We ran ωB97X-D3(BJ) on gaseous Si(OMe)3(dmae)⁺ (doublet, cation of: (2-dimethylaminoethoxy)trimethoxysilane) and found that its maximum O-Si-O angle is 115 degrees.